Calculated properties

Ga5AlP2As4 [R3], +1.2% uniaxial deformation along [1-100] by SevenNet-0 (machine-learned potential) -> strain energy per atom 0.827 meV/atom, tension-positive uniaxial stress 0.974 GPa
CsZn4BiAs2 [P4/mmm], -2% uniaxial strain along [001] by DFT-r2SCAN -> atomic volume 25.1 Å³/atom
YMoN3 [Cmcm] by DFT-PBEsol -> incompressibility 154 GPa
Al5AsSb4 [R3m] by DFT-HSE06 -> theoretical lowest direct band-gap energy E_dir 1.062 eV
LiYSn2 [I4/mmm] by DFT-HSE06 -> lowest optical phonon frequency at Γ (imaginary shown as negative) 82.02 1/cm
In2B2PSb3 [P3m1] by DFT-r2SCAN -> density ρ 5.654 g/cm^3, average nearest-neighbour interatomic distance 2.326 angstrom, lattice parameter a 3.986 angstrom, unit cell dimension c 13.82 angstrom, ⟨d_NN⟩ (B site, 4-fold coordination) 2.343 angstrom
Mn2FeSn3 [Cmmm] by optB86b-vdW+SOC -> net magnetization 0.95 μB/atom
MgCoGe [P4/nmm], +0.75% (001) biaxial strain by DFT-PBEsol (remark: without LO-TO splitting) -> highest phonon wavenumber at q = 0 (without LO–TO splitting) 295 1/cm
Ga3InNAs3 [Pmm2] by r2SCAN+SOC -> D(E) averaged from about 0.2 eV below to about 0.2 eV above E_F 0.019 states/eV per atom
Ga5N4Sb [Imm2] by DFT (LDA) -> D(E) averaged from about 0.2 eV below to about 0.2 eV above E_F 0.111 states/eV per atom
CaMgSe2 [P4/mmm], -1% (100) biaxial strain by DFT-PBEsol -> strain energy per atom 2.083 meV/atom, direction-averaged in-plane stress σ_ip (positive for tension) -1.228 GPa
InGaAl3N5 [R3m], +3% (0001) biaxial strain by DFT-r2SCAN -> lowest optical phonon frequency at Γ (imaginary shown as negative) 79.78 1/cm, directionally averaged lattice thermal conductivity κ_L at 300 K 59.49 W m-1 K-1, κ_L perpendicular to c at 300 K 77.30 W m-1 K-1, mean κ_lat of the monoisotopic crystal at T = 300 K 60.76 W m-1 K-1
MgRh2NiC [P4/mmm], -1.6% (110) biaxial strain by MACE-MPA-0 (machine-learned potential) -> strain energy per atom 5.525 meV/atom, direction-averaged in-plane stress σ_ip (positive for tension) -4.479 GPa
NaAgNb6O16 [C2] by EV93 -> conduction-band effective mass 1.63 m₀
Rb2SrMgBi2 [P-4m2], keeping the Cs2SrMgBi2 lattice by DFT-r2SCAN (remark: without LO-TO splitting) -> highest phonon wavenumber at q = 0 (without LO–TO splitting) 170 1/cm
AlNbO4 [P2/c], +1% (100) biaxial strain by G0W0+BSE -> binding energy of the lowest Q = 0 exciton 0.686 eV, energy of the first bright exciton 4.438 eV, index of refraction at 589 nm (excitons included) 2.276
Cu2MgGeTe4 [I-4] by DFT-r2SCAN (remark: without LO-TO splitting) -> highest phonon wavenumber at q = 0 (without LO–TO splitting) 262 1/cm
La2Cr2O3Se2 [I4/mmm], keeping the La2Cr2O3S2 lattice by r2SCAN+SOC -> D(E) averaged from about 0.2 eV below to about 0.2 eV above E_F 0.238 states/eV per atom, largest local magnetic moment (spin contribution) 3.703 μ_B, maximum absolute m_orb over all atomic sites 0.018 μ_B
Ag2BC2 [I4/mmm], on the lattice of Mg2BC2 by optB88-vdW -> D(E) averaged from about 0.2 eV below to about 0.2 eV above E_F 0.550 states/eV per atom
NbV3Ni8 [Immm], -0.5% biaxial strain in the (001) plane by DFT-r2SCAN -> maximum first-shell Nb–neighbour separation r_max 2.581 angstrom, strain component in the direction normal to (001) 0.324 %
HfNbSn [Fmm2] by AM05 -> theoretical bandgap 0.00 eV
V4W [I4/m] by r2SCAN+SOC -> D(E) averaged from about 0.2 eV below to about 0.2 eV above E_F 1.342 states/eV per atom
YCu3Ge [P4mm] by PET-MAD-S 1.6 (machine-learned potential) -> lowest optical phonon frequency at Γ (imaginary shown as negative) 82.46 1/cm
LaCd5 [P6/mmm], keeping the LaAg5 lattice by DFT-PBEsol -> D(E) averaged from about 0.2 eV below to about 0.2 eV above E_F 0.397 states/eV per atom, direction-averaged ω_p 4.032 eV, ω_p (basal plane) 3.815 eV, c-axis Drude plasma frequency 4.433 eV, direction-averaged resistivity scaling figure of merit (ρ_0λ) 18.00 10⁻¹⁶ Ω m², basal-plane resistivity scaling figure of merit (ρ_0λ) 20.72 10⁻¹⁶ Ω m²